First-principles data

## Fe6PtNi in P4/mmm, +1.5% uniaxial strain along [110]
PBEsol results
net spin moment: 2.14 μ_B/atom

## BaScCo2O5 in P4/nmm
r²SCAN results
net spin moment: 0.11 μ_B/atom

## Mn8Zr3Si in P3m1, [0001] axis strained uniaxially by -1.2%
PBEsol results
net spin moment: 0.03 μ_B/atom

## CrTaSe4, sheet
r²SCAN results
net spin moment: 0.48 μ_B/atom

## Li2VTe2 in P-4m2
WC results
net spin moment: 0.60 μ_B/atom

## IrFeVGe in F-43m
RPBE results
remark: not the ground state
net spin moment: 0.49 μ_B/atom

## PtVS4 in C2/m
vdW-DF2 results
net spin moment: 0.19 μ_B/atom

## Pt3Mn3SbP2 in P-6
PBE results
net spin moment: 1.23 μ_B/atom

## KCrF4 in Fd-3m
PBE+U results
net spin moment: 0.50 μ_B/atom

## VTiO4 in Pmn21
LDA results
net spin moment: 0.17 μ_B/atom

## MnTe2 in Pa-3
LDA results
net spin moment: 0.35 μ_B/atom

## NiCoCsF6 in Imma
PBE+U results
net spin moment: 0.22 μ_B/atom

## AlVC2 in P3m1, +1% uniaxial strain along [0001]
PBEsol results
net spin moment: 0.02 μ_B/atom

## Al3FeSc2 in R-3m, with the lattice vectors of Lu2FeAl3
PBE results
net spin moment: 0.28 μ_B/atom

## V2YLaO6 in P4/mmm
PBEsol results
net spin moment: 0.24 μ_B/atom

## SnFeCa2O6 in P4/mmm, with the lattice vectors of Sr2FeSnO6
LDA results
net spin moment: 0.34 μ_B/atom